Computed values

Q: What does RPBE//r2SCAN+rVV10 give for the reaction Cl* + H* → HCl(g) (recombinative desorption; both atoms leave one Ge atom) with both atoms from the first of two neighbouring top atoms that aren't dimerised (GeH-Cl and GeH-H) on otherwise hydrogen-terminated Ge(001) 2x1 surface (cell cross-section 2.56 nm² parallel to the surface) (remark: r2SCAN+rVV10 missed its lab check on barriers)?
A: The activation barrier is 1.62 eV and the reverse barrier (from the adsorbed products) is 0.81 eV.

Task: estimate the RPBE//rev-vdW-DF2 result for the bond scission of adsorbed CH2CHCCH that gives CHCHCCH* and H* on ruthenium (10-11).
Answer: activation barrier from the adsorbed reactant 0.32 eV and energy of the transition state relative to the gas-phase reactant -2.46 eV

Task: estimate the HSE06-D3(BJ)//r2SCAN+rVV10 result for the reaction O-H* + HfCp2Me2 → O-Hf(C5H5)2Me* + CH4 (HfCp2Me2 = bis(cyclopentadienyl)dimethylhafnium) at a full inhibitor layer of bis(dimethylamino)dimethylsilane (bound by SiMe2(NMe2)2 + H* → SiC4H12N* + C2H7N; 1.7 per nm²), less one molecule per cell, on amorphous HfO2 film surface with an areal OH density of 6.7/nm² (cell footprint 1.19 nm²) (remark: not checked against measurements; one patch of a glass that a learned potential made).
Answer: transition-state energy (relative to the separated reactants) -0.25 eV, activation barrier (from the adsorbed state) 1.19 eV, shift of the transition-state energy by the inhibitor (inhibited less uninhibited surface, each at its best site) 0.23 eV, reaction energy (from the separated reactants to the adsorbed products) -2.60 eV and reaction energy (from the separated reactants to the separated products) -2.32 eV

Q: What does ωB97M-V//ωB97X-D3(BJ) give for the gas-phase dissociation AlCl(NMe2)⁺ → AlCl + NMe2⁺ (remark: not checked against measurements; unsure, as CCSD(T) disagrees; a ground state's spin is unsure; the ion is taken intact, though it has a lower isomer)?
A: The dissociation energy at 0 K is 3.53 eV.